We ran PET-OMAD-S (machine-learned potential) on Zn replacing Ag (ZnAg) (site 1 of 3) in SrAg6As2 in P4/mmm, #123 (1 of 24 replaced) and found that its substitution energy E_sub is -0.2 eV. We ran mBEEF on H replacing O (HO) in α-Ga2O3 in R-3c, #167 (1 of 24 replaced) (remark: doubtful: it includes the strain energy of another functional's geometry) and found that its substitution energy E_sub is 6.0 eV. We ran PET-OMat-S (machine-learned potential) on As replacing N (AsN) in YTiNO2 in I212121, #24 (1 of 8 replaced) and found that its substitution energy E_sub is 4.2 eV. We ran MS1 on In replacing Ga (InGa) in La6AuGa in C2/m, #12 (1 of 4 replaced) (remark: doubtful: it includes the strain energy of another functional's geometry) and found that its substitution energy E_sub is 0.1 eV. We ran PBEsol on Pb replacing Ag (PbAg) (site 1 of 2) in CoAg in P3m1, #156 (1 of 18 replaced) (remark: doubtful) and found that its substitution energy E_sub is 1.1 eV. We ran r2SCAN on Sr replacing Y (SrY) (site 3 of 3) in LaY5Sb6 in C2/m, #12 (1 of 15 replaced) and found that its substitution energy E_sub is 0.9 eV. When Fe replacing Ni (FeNi) (next to 8 Ni and 4 Ti) in Ti3Ni13 in P-6m2, #187 (1 of 39 replaced) is calculated with PBEsol, the substitution energy E_sub is 0.7 eV. When Zr substituting for Bi (site 1 of 2) in Sr2Bi2O5 in P21/m (1 in 8) is calculated with LDA (remark: doubtful: it includes the strain energy of another functional's geometry), the substitution energy E_sub is -5.5 eV. When Al substituting for Pt (11-fold site) in LaPt6Ge3Si in P-6m2 (1 in 18) is calculated with MACE-MPA-0 (machine-learned potential), the substitution energy E_sub is 0.5 eV. When Al replacing Pt (AlPt) in fluorite-type PtIn2 (1 of 8 replaced) is calculated with r2SCAN (remark: doubtful), the substitution energy E_sub is 2.0 eV. We ran MACE-MPA-0 (machine-learned potential) on In replacing Mg (InMg) in MgLaY in I4mm, #107 (1 of 9 replaced) and found that its substitution energy E_sub is -0.8 eV. When Hg replacing Al (HgAl) in Ba2Al in I4/mmm, #139 (1 of 9 replaced) is calculated with optB88-vdW (remark: doubtful: it includes the strain energy of another functional's geometry), the substitution energy E_sub is -0.9 eV. When Al replacing Zn (AlZn) in ScHf2Rh4Zn in R-3m, #166 (1 of 4 replaced) is calculated with PET-OMAD-S (machine-learned potential), the substitution energy E_sub is -0.7 eV. When Cl replacing F (ClF) in rutile NiF2 (1 of 16 replaced) is calculated with BEEF-vdW (remark: doubtful: it includes the strain energy of another functional's geometry), the substitution energy E_sub is 2.3 eV. We ran r2SCAN+rVV10 on Se replacing Br (SeBr) (site 2 of 3) in CuFeBr3I in P1, #1 (1 of 12 replaced) (remark: doubtful: it includes the strain energy of another functional's geometry) and found that its substitution energy E_sub is 1.6 eV. When Ag replacing Si (AgSi) in Co3Si in P63/mmc, #194 (1 of 6 replaced) is calculated with HSE06 (remark: doubtful: it includes the strain energy of another functional's geometry), the substitution energy E_sub is -8.2 eV. When S replacing Te (STe) in Cd2HgSe2Te in P3m1, #156 (1 of 4 replaced) is calculated with r2SCAN, the substitution energy E_sub is -0.3 eV. We ran SevenNet-0 (machine-learned potential) on Ti replacing Mo (TiMo) in TaWMo2N4 in P-3m1, #164 (1 of 8 replaced) and found that its substitution energy E_sub is -2.2 eV. We ran mBEEF on Cl replacing S (ClS) (next to 2 Ag and 2 As) in Ag2AsS3 in Cm, #8 (1 of 15 replaced) (remark: doubtful: it includes the strain energy of another functional's geometry) and found that its substitution energy E_sub is -1.7 eV. We ran rVV10 on As replacing Se (As_Se) in Mo3VS6Se2 in Imm2, #44 (1 of 4 replaced) and found that its substitution energy E_sub is 1.4 eV. When Pb replacing In (PbIn) in InGaAlN3 in P63mc, #186 (1 of 8 replaced) is calculated with PBEsol, the substitution energy E_sub is 2.3 eV. We ran PET-OMat-S+D3(BJ) (machine-learned potential) on N substituting for C (5-fold site) in CsNaC2 in Pbcm (1 in 16) and found that its substitution energy E_sub is -2.0 eV. When Zr replacing Hf (ZrHf) in Hf2Mn3Ga in R-3m, #166 (1 of 8 replaced) is calculated with r2SCAN+SOC, the substitution energy E_sub is 0.1 eV. We ran optPBE-vdW on Pb replacing Sn (PbSn) (next to 4 Sn and 2 Te) in Sn3Te in P4/mmm, #123 (1 of 24 replaced) (remark: doubtful: it includes the strain energy of another functional's geometry) and found that its substitution energy E_sub is 0.0 eV. We ran HSE06 on Sb replacing Cu (SbCu) in Ba2CuO3 in Immm, #71 (1 of 5 replaced) and found that its substitution energy E_sub is -1.4 eV. We ran PBEsol on Li replacing Ga (LiGa) in Y2CuGa in P4/mmm, #123 (1 of 8 replaced) and found that its substitution energy E_sub is 1.2 eV. We ran PBEsol on a Sr substitutional (SrTi) (11-fold site) in Ti in P6/mmm, #191 (1 of 36 replaced) and found that its substitution energy E_sub is 3.2 eV. We ran HSE06 on In replacing Zn (InZn) in LiNbO3-type ZnTiO3 (1 of 8 replaced) (remark: doubtful: it includes the strain energy of another functional's geometry) and found that its substitution energy E_sub is 1.7 eV. When Pb substituting for Al in SrNiAl2 in R-3m (1 in 16) is calculated with BEEF-vdW (remark: doubtful: it includes the strain energy of another functional's geometry), the substitution energy E_sub is 0.5 eV. We ran r2SCAN on Se replacing As (SeAs) (site 5 of 5) in In8PAs7 in Pmm2, #25 (1 of 14 replaced) and found that its substitution energy E_sub is 0.1 eV. When Mo replacing Ta (MoTa) in ScTaRuIr in F-43m, #216 (1 of 8 replaced) is calculated with HSE06, the substitution energy E_sub is 1.5 eV. We ran SevenNet-0 (machine-learned potential) on Al replacing Sn (AlSn) in Mg7Sn in I4/mmm, #139 (1 of 9 replaced) and found that its substitution energy E_sub is 0.4 eV.